With r2SCAN meta-GGA, we obtain for an O atom (bonded to 3 In and 1 Zn; 3.74 Å from the defect) at an O vacancy (charge 0; the missing O was bonded to 4 In; nearest metals In at 1.8 Å, In at 2.2 Å, In at 2.3 Å, In at 2.5 Å and In at 3.7 Å) in amorphous phase of In-Ga-Zn-O with 5:1:3 cation stoichiometry (remark: not checked against measurements; a learned potential made the glass; with the core hole its sign may differ) an initial-state O 1s core-level binding energy shift relative to the O average in the defect-free film of -0.14 eV and an initial-state O 1s core-level shift (CLS) from the same atom's binding energy in the pristine structure of -0.07 eV. With rev-vdW-DF2, we obtain for the I detachment step Al(CH3CH(CH2)CH3)2I(ad) → Al(CH3CH(CH2)CH3)2(ad) + I(ad) on the Al-terminated theta-CuAl2(001) slab (remark: this method missed its lab check; the top lies below the separated reactants or products) an intrinsic activation energy of the surface step, from the adsorbed reactant of 0.14 eV and a transition-state energy referenced to the vapor-phase reactant of -1.56 eV. With transition-state theory on HSE06-D3(BJ)//r²SCAN+rVV10 with a ωB97M-V cluster correction, we obtain for the etch step (*N)2(*NH)Si(SH) + H2O(g) → (*N)2Si(OH)(SH)···*NH2 (H2O adding across the Si-N back bond (to *NH)) on β-Si3N4(0001) with 6.0 NH2 and 6.0 NH per nm² (1.50 nm² cell) (remark: r2SCAN+rVV10 missed its lab check on barriers) a log10 of the forward rate per vacant site (s⁻¹) from the gas at a reactant partial pressure of 1 Torr and 25 °C of -24.3, a log10 of the forward rate per vacant site (s⁻¹) from the gas at a reactant partial pressure of 1 Torr and 250 °C of -13.2, a log10 of the forward rate per vacant site (s⁻¹) from the gas at a reactant partial pressure of 1 Torr and 600 °C of -7.2, a log10 of the rate constant in s⁻¹ for passage from the adsorbed state through the TS at 25 °C of -19.8, a log10 of the rate constant in s⁻¹ for passage from the adsorbed state through the TS at 250 °C of -6.2 and a log10 of the rate constant in s⁻¹ for passage from the adsorbed state through the TS at 600 °C of 0.9. Calculations on an isolated pair of neutral Fe and Sr atoms (lowest electronic state found, head-on collision, by centre-of-mass energy) with scalar-relativistic PBE0 (remark: not checked against measurements) yield a closest-approach distance at 1000 eV of 0.582 Å and a closest-approach distance at 3000 eV of 0.4032 Å.